Calculated properties

iron chromium tungsten nitride Fe<sub>3</sub>Cr<sub>3</sub>W<sub>8</sub>N<sub>16</sub> (R-3m, No. 166)
functional: HSE06
theoretical E<sub>gap</sub>: 0.00 eV

Nd2BeO4 (Pna21)
functional: HSE06
remark: 4f levels left out
theoretical E<sub>gap</sub>: 5.04 eV

Ca2YCu2Si2S (P21/m)
functional: r²SCAN
theoretical E<sub>gap</sub>: 0.00 eV

SF<sub>7</sub>B (P2<sub>1</sub>3, No. 198)
functional: HSE06
theoretical E<sub>gap</sub>: 8.09 eV